Compound	Symmetry	Case	Method	Remark	Result
AuInSe2	I-42m	-	DFT (r2SCAN)	-	lattice contribution to the thermal conductivity at 300 K, maximized over direction (Boltzmann equation, r2SCAN functional) 3.37 W/mK
stannite CuInSe4Zn2	-	-	DFT (r2SCAN)	-	lattice contribution to the thermal conductivity at 300 K, maximized over direction (Boltzmann equation, r2SCAN functional) 8.28 W/mK; average LTC at 300 K excluding isotope scattering, from r2SCAN Boltzmann transport calculations 8.35 W/mK; four-phonon contribution to the total scattering rate of heat-carrying phonons at 300 K (BTE, r2SCAN) 14.6 %; cutoff MFP giving half of the total lattice thermal conductivity at 300 K by the BTE with the r2SCAN meta-GGA 120.8 nm; κ_L along a at 300 K (BTE, r2SCAN) 8.23 W/mK; κ_lat,b (300 K, BTE, r2SCAN) 8.23 W/mK
OTeZr	P4/nmm	-	r2SCAN+rVV10	-	lattice contribution to the thermal conductivity at 300 K, maximized over direction (Boltzmann equation, r2SCAN functional) 13.61 W/mK
Cd5SeS4	I-4	temperature: 300	r2SCAN+rVV10	-	lattice contribution to the thermal conductivity at 300 K, maximized over direction (Boltzmann equation, r2SCAN functional) 8.36 W/mK; average LTC at 300 K excluding isotope scattering, from r2SCAN Boltzmann transport calculations 8.01 W/mK; four-phonon contribution to the total scattering rate of heat-carrying phonons at 300 K (BTE, r2SCAN) 30.6 %; cutoff MFP giving half of the total lattice thermal conductivity at 300 K by the BTE with the r2SCAN meta-GGA 185.8 nm; κ_L along a at 300 K (BTE, r2SCAN) 8.36 W/mK; κ_lat,b (300 K, BTE, r2SCAN) 8.36 W/mK
MoN5Sr5	C2/m	-	r2SCAN+rVV10	-	lattice contribution to the thermal conductivity at 300 K, maximized over direction (Boltzmann equation, r2SCAN functional) 2.61 W/mK
ilmenite-type GeMgO3	R-3	-	r2SCAN+rVV10	-	lattice contribution to the thermal conductivity at 300 K, maximized over direction (Boltzmann equation, r2SCAN functional) 19.36 W/mK
SrTi(BO3)2	R-3	-	DFT (r2SCAN)	-	lattice contribution to the thermal conductivity at 300 K, maximized over direction (Boltzmann equation, r2SCAN functional) 6.53 W/mK
AgCu2AsTe4	I-4	temperature: 300	r2SCAN+rVV10	without scattering by electrons; metallic, and in good metals electrons carry most of the heat; the lattice part leaves out scattering by electrons, so may be too high	lattice contribution to the thermal conductivity at 300 K, maximized over direction (Boltzmann equation, r2SCAN functional) 2.21 W/mK; average LTC at 300 K excluding isotope scattering, from r2SCAN Boltzmann transport calculations 2.12 W/mK; κ_L along a at 300 K (BTE, r2SCAN) 2.21 W/mK; κ_lat,b (300 K, BTE, r2SCAN) 2.21 W/mK; κ_L along c at 300 K (r2SCAN-BTE) 1.88 W/mK
In2O(PO4)	P-1	-	DFT (r2SCAN)	-	lattice contribution to the thermal conductivity at 300 K, maximized over direction (Boltzmann equation, r2SCAN functional) 4.92 W/mK
NaO4ScSn	Pmc21	-	DFT (r2SCAN)	-	lattice contribution to the thermal conductivity at 300 K, maximized over direction (Boltzmann equation, r2SCAN functional) 12.20 W/mK
AgTaWO6	Pna21	temperature: 300	DFT (r2SCAN)	-	lattice contribution to the thermal conductivity at 300 K, maximized over direction (Boltzmann equation, r2SCAN functional) 1.57 W/mK; average LTC at 300 K excluding isotope scattering, from r2SCAN Boltzmann transport calculations 1.51 W/mK; four-phonon contribution to the total scattering rate of heat-carrying phonons at 300 K (BTE, r2SCAN) 19.5 %; cutoff MFP giving half of the total lattice thermal conductivity at 300 K by the BTE with the r2SCAN meta-GGA 3.1 nm; κ_L along a at 300 K (BTE, r2SCAN) 1.57 W/mK; κ_lat,b (300 K, BTE, r2SCAN) 1.39 W/mK
double perovskite Ca3O6W	-	-	DFT (r2SCAN)	-	lattice contribution to the thermal conductivity at 300 K, maximized over direction (Boltzmann equation, r2SCAN functional) 2.89 W/mK
Ba3Si2As4	C2/c	-	DFT (r2SCAN)	-	lattice contribution to the thermal conductivity at 300 K, maximized over direction (Boltzmann equation, r2SCAN functional) 1.41 W/mK; r2SCAN lattice thermal conductivity for 50 nm grains normalized to the bulk value at 300 K 66.9 %
GaGePSr2	P21/m	-	DFT (r2SCAN)	-	lattice contribution to the thermal conductivity at 300 K, maximized over direction (Boltzmann equation, r2SCAN functional) 4.26 W/mK
AgInSe3Zn	Cm	-	r2SCAN+rVV10	-	lattice contribution to the thermal conductivity at 300 K, maximized over direction (Boltzmann equation, r2SCAN functional) 1.58 W/mK
ordered CuInTe0.5S1.5	C2	-	DFT (r2SCAN)	-	lattice contribution to the thermal conductivity at 300 K, maximized over direction (Boltzmann equation, r2SCAN functional) 6.60 W/mK
ordered AlSb0.5As0.5	P-4m2	-	r2SCAN+rVV10	-	lattice contribution to the thermal conductivity at 300 K, maximized over direction (Boltzmann equation, r2SCAN functional) 54.32 W/mK
Y3InTe2	C2/m	temperature: 300	r2SCAN+rVV10	without scattering by electrons; metallic, and in good metals electrons carry most of the heat; the lattice part leaves out scattering by electrons, so may be too high	lattice contribution to the thermal conductivity at 300 K, maximized over direction (Boltzmann equation, r2SCAN functional) 12.65 W/mK; average LTC at 300 K excluding isotope scattering, from r2SCAN Boltzmann transport calculations 11.64 W/mK; κ_L along a at 300 K (BTE, r2SCAN) 12.21 W/mK; κ_lat,b (300 K, BTE, r2SCAN) 9.93 W/mK; κ_L along c at 300 K (r2SCAN-BTE) 12.40 W/mK
Zn2GeTe4	I-42m	-	r2SCAN+rVV10	-	lattice contribution to the thermal conductivity at 300 K, maximized over direction (Boltzmann equation, r2SCAN functional) 5.58 W/mK
Al2F9In	P-3c1	temperature: 300, grain: 20	DFT (r2SCAN)	-	lattice contribution to the thermal conductivity at 300 K, maximized over direction (Boltzmann equation, r2SCAN functional) 6.74 W/mK; average LTC at 300 K excluding isotope scattering, from r2SCAN Boltzmann transport calculations 4.93 W/mK; four-phonon contribution to the total scattering rate of heat-carrying phonons at 300 K (BTE, r2SCAN) 7.9 %; cutoff MFP giving half of the total lattice thermal conductivity at 300 K by the BTE with the r2SCAN meta-GGA 30.6 nm; κ_L along a at 300 K (BTE, r2SCAN) 4.02 W/mK; κ_lat,b (300 K, BTE, r2SCAN) 4.02 W/mK
PrS6Y3	P21/m	-	r2SCAN+rVV10	-	lattice contribution to the thermal conductivity at 300 K, maximized over direction (Boltzmann equation, r2SCAN functional) 5.32 W/mK
CaPb3Te4	Cmmm	-	r2SCAN+rVV10	-	lattice contribution to the thermal conductivity at 300 K, maximized over direction (Boltzmann equation, r2SCAN functional) 1.60 W/mK
arsenopyrite-type RuSbTe	-	-	r2SCAN+rVV10	-	lattice contribution to the thermal conductivity at 300 K, maximized over direction (Boltzmann equation, r2SCAN functional) 20.50 W/mK
chalcopyrite InLiSe2	-	-	r2SCAN+rVV10	-	lattice contribution to the thermal conductivity at 300 K, maximized over direction (Boltzmann equation, r2SCAN functional) 7.89 W/mK
ordered AgGa0.5Al0.5Te2	I-4	-	r2SCAN+rVV10	-	lattice contribution to the thermal conductivity at 300 K, maximized over direction (Boltzmann equation, r2SCAN functional) 1.60 W/mK
polar orthorhombic O2Zr	-	-	DFT (r2SCAN)	-	lattice contribution to the thermal conductivity at 300 K, maximized over direction (Boltzmann equation, r2SCAN functional) 9.73 W/mK
LiNbO3-type ZnTiO3	R3c	-	DFT (r2SCAN)	-	lattice contribution to the thermal conductivity at 300 K, maximized over direction (Boltzmann equation, r2SCAN functional) 5.65 W/mK
CsMgP	P4/nmm	-	DFT (r2SCAN)	-	lattice contribution to the thermal conductivity at 300 K, maximized over direction (Boltzmann equation, r2SCAN functional) 4.47 W/mK
Ca2CdO4Sr	R-3m	temperature: 300	DFT (r2SCAN)	-	lattice contribution to the thermal conductivity at 300 K, maximized over direction (Boltzmann equation, r2SCAN functional) 7.72 W/mK; average LTC at 300 K excluding isotope scattering, from r2SCAN Boltzmann transport calculations 6.89 W/mK; proportion of the scattering of heat-conducting phonons due to four-phonon processes at 300 K with the r²SCAN meta-GGA 10.1 %; cutoff MFP giving half of the total lattice thermal conductivity at 300 K by the BTE with the r2SCAN meta-GGA 17.8 nm; κ_L along a at 300 K (BTE, r2SCAN) 7.72 W/mK; κ_lat,b (300 K, BTE, r2SCAN) 7.72 W/mK
Cd4SeS3	Pmn21	-	r2SCAN+rVV10	-	lattice contribution to the thermal conductivity at 300 K, maximized over direction (Boltzmann equation, r2SCAN functional) 5.97 W/mK
GaAl2N3	Cmc21	temperature: 300, grain: 20	DFT (r2SCAN)	-	lattice contribution to the thermal conductivity at 300 K, maximized over direction (Boltzmann equation, r2SCAN functional) 116.85 W/mK; average LTC at 300 K excluding isotope scattering, from r2SCAN Boltzmann transport calculations 115.42 W/mK; four-phonon contribution to the total scattering rate of heat-carrying phonons at 300 K (BTE, r2SCAN) 1.7 %; cutoff MFP giving half of the total lattice thermal conductivity at 300 K by the BTE with the r2SCAN meta-GGA 674.0 nm; κ_L along a at 300 K (BTE, r2SCAN) 105.68 W/mK; κ_lat,b (300 K, BTE, r2SCAN) 111.48 W/mK
InNaTe4Zn2	I-42m	-	DFT (r2SCAN)	-	lattice contribution to the thermal conductivity at 300 K, maximized over direction (Boltzmann equation, r2SCAN functional) 2.21 W/mK